According to ωB97X-D3(BJ), the transition state of the gas-phase ligand exchange Ti(N(CH3)2)4 + Al(CH3)2Cl → Ti(N(CH3)2)3Cl + Al(N(CH3)2)(CH3)2 (singlet path) has an imaginary frequency magnitude of 72 cm⁻¹ and a total Hirshfeld charge of the reactant 1 fragment of 0.14 e.

At the ωB97X-D3(BJ) level, the gas-phase TS for protolytic formation of WO(NH2)3Cl from WO(NH2)2Cl2 and NH3 with release of HCl (singlet path) shows an imaginary frequency magnitude of 314 cm⁻¹ and a total Hirshfeld charge of the reactant 1 fragment of -0.07 e.

According to ωB97X-D3(BJ), the saddle point for the gas-phase RhF6 + In(CH3)3 → Rh(CH3)F5 + In(CH3)2F ligand-exchange reaction (quartet path, step 2 of 2) has an imaginary frequency magnitude of 146 cm⁻¹, a length of the extra fluorine-indium bond connecting the two reaction partners of 2.11 Å, a F-In Mayer bond order (extra bond between the reactants) of 0.37, a total Hirshfeld charge of the reactant 1 fragment of -0.80 e and an excess of spin-up over spin-down electrons on the first reactant's atoms of 1.16.

At the ωB97X-D3(BJ) level, the saddle point for the gas-phase WBr5 + TiCl4 → WBr4Cl + TiBrCl3 ligand-exchange reaction (doublet path, step 2 of 2) shows an imaginary frequency magnitude of 28 cm⁻¹, a length of the extra bromine-titanium bond connecting the two reaction partners of 2.64 Å, a Br-Ti Mayer bond order (extra bond between the reactants) of 0.59, a total Hirshfeld charge of the reactant 1 fragment of 0.08 e and an excess of spin-up over spin-down electrons on the first reactant's atoms of 1.00.

At the B3LYP-D4/C-PCM level, the fourth transition state in the aqueous cleavage of the Si-O bond of Si(OH)3-OGa(OH)2(H2O) (a cluster model of a silicate of Ga) by HF with H3O⁺ (3 further explicit waters, etchant at 1 mol/L, its parts already together, associative path; at this point: H transfer) shows an imaginary frequency magnitude of 613 cm⁻¹.

At the ωB97X-D3(BJ) level, the transition state of the gas-phase abstraction SiH(CH3)3 + Cl → SiH(CH2)(CH3)2 + HCl (doublet path) shows an imaginary frequency magnitude of 1027 cm⁻¹, a total Hirshfeld charge of the reactant 1 fragment of 0.19 e and an excess of spin-up over spin-down electrons on the first reactant's atoms of 0.65.

At the ωB97X-D3(BJ) level, the transition state of the gas-phase ligand exchange Pt(acac)2 + AlI3 → Pt(acac)I + Al(acac)I2 (singlet path; acac: acetylacetonate) shows an imaginary frequency magnitude of 154 cm⁻¹, a length of the extra oxygen-aluminum bond connecting the two reaction partners of 1.92 Å, an O-Al Mayer bond order (extra bond between the reactants) of 0.53 and a total Hirshfeld charge of the reactant 1 fragment of 0.49 e.

At the ωB97X-D3(BJ) level, the transition state of the gas-phase protolysis Rh(hfac)(CO)2 + HI → RhI(CO)2 + Hhfac (singlet path; Hhfac: hexafluoroacetylacetone (enol), hfac: hexafluoroacetylacetonate) shows an imaginary frequency magnitude of 178 cm⁻¹ and a total Hirshfeld charge of the reactant 1 fragment of -0.22 e.